[r2SCAN on HSE06 geometries] hexagonal GaN, aluminum-zinc pair (AlGa–ZnGa), charge 0, spin 1/2, about C1 symmetry, nucleus: Ga with 4 N at 1.93 to 1.96 Å, 1.95 Å from the atom with the most spin, the 3rd highest in isotropic coupling's size of 3 such: ⁶⁹Ga quadrupole coupling constant = 11.2 MHz, Voronoi spin population of the atom = -0.004 electrons